Calculated properties

We ran DFT-r2SCAN on LaMgPdSn2 in I-4m2 and found that its formation enthalpy is -0.72 eV atom⁻¹.
We ran DFT-r2SCAN on GdCuOS in P4/nmm, No. 129 and found that its formation enthalpy is -2.21 eV atom⁻¹.
We ran r2SCAN+rVV10 on IrV2S6 in P-1, No. 2 and found that its formation enthalpy is -0.83 eV atom⁻¹.
When Li2AgPaCl8 in P-1 is calculated with r2SCAN+rVV10, the formation enthalpy is -1.86 eV atom⁻¹.
When RbPa2Br11 in I4/mcm, No. 140 is calculated with r2SCAN+rVV10, the formation enthalpy is -1.60 eV atom⁻¹.
We ran r2SCAN+rVV10 on Cs3SnPS7 in P-1, No. 2 and found that its formation enthalpy is -0.97 eV atom⁻¹.
We ran DFT-r2SCAN on Na3UPu2S6 in C2/m, No. 12 and found that its formation enthalpy is -1.89 eV atom⁻¹.
We ran r2SCAN+rVV10 on Y6GaSe4 in Cmcm, No. 63 and found that its formation enthalpy is -1.65 eV atom⁻¹.
We ran DFT-r2SCAN on AgGa6Al3 in Cmc21 and found that its formation enthalpy is 0.11 eV atom⁻¹.
We ran DFT-r2SCAN on Yb2YSbO6 in P21/c, No. 14 and found that its formation enthalpy is -2.90 eV atom⁻¹.
We ran DFT-r2SCAN on Ta2Pd9Sn in P4/mmm, No. 123 and found that its formation enthalpy is -0.44 eV atom⁻¹.
We ran DFT-r2SCAN on MgRhIn4 in I4/mcm, No. 140 and found that its formation enthalpy is -0.30 eV atom⁻¹.
We ran r2SCAN+rVV10 on C11H24N2O4 in P1, No. 1 and found that its formation enthalpy is -0.40 eV atom⁻¹.
We ran DFT-r2SCAN on NaYTe4O10 in P42/nbc, No. 133 and found that its formation enthalpy is -1.69 eV atom⁻¹.
We ran DFT-r2SCAN on MoFe2Pt8 in C2/m, No. 12 and found that its formation enthalpy is -0.27 eV atom⁻¹.
We ran DFT-r2SCAN on RhPdGe2 in Pmn21, No. 31 and found that its formation enthalpy is -0.51 eV atom⁻¹.